First-principles data

## Ba2LaIn4B4N4 [P-6m2]
PBEsol, Reuss's bound at 300 K results
Reuss bulk modulus at 300 K by PBEsol: 40.4 GPa

## Sc3BiAs [Pnma]
PBEsol, Reuss's bound at 300 K results
Reuss bulk modulus at 300 K by PBEsol: 76.4 GPa